DFT results

1. bare W(110), reaction HfCl4 → HfCl3* + Cl* at a full inhibitor layer of benzenethiol (bound by PhSH → C6H5* + S* + ½ H2; 2.0 per nm²), less one molecule per cell,, 1.48 nm² cell: r2SCAN+rVV10 reacting Hf-Cl distance at the transition state 3.38 Å, reacting Cl-W distance at the transition state 3.34 Å